DFT results

With r2SCAN meta-GGA, we obtain for a Sb-for-Zn substitution (Sb_Zn) in wurtzite zinc(II) oxide in P6_3mc (defect charge of +1) (remark: such values missed their lab check, which had only other elements) an initial-state E_B(defective) − E_B(pristine) for Zn 2p, averaged over 2 atoms 3.1 Å from the defect center of 0.69 eV, an initial-state E_B(defective) − E_B(pristine) for Zn 2p, averaged over 2 atoms 3.2 Å from the defect center of 0.66 eV, a zinc 2p initial-state chemical shift in binding energy, referenced to the perfect lattice and averaged over the 4 atoms in the lower-valued of 2 distinct sets lying 3.4 Å from the centre of the defect of 0.51 eV, an initial-state Zn 2p core-level binding energy shift relative to the pristine crystal for an atom 3.4 Å from the defect center (higher value of 2 inequivalent site types at that distance) of 0.70 eV and an initial-state E_B(defective) − E_B(pristine) for Zn 2p, averaged over 2 atoms 3.5 Å from the defect center of 0.70 eV.